Simulation summary

Hf2ZrTi2S10 in P3m1, bromine substituting for sulfur (site 8 of 10), 1 of 30 replaced by LDA → calculated HOMO-LUMO energy gap ΔE_HL 0.000 eV
ordered Hg0.8Zn0.2S in I-4m2, (100) slab, 6.1-Å-thick slab by SOGGA → conduction band minimum below the vacuum level 4.47 eV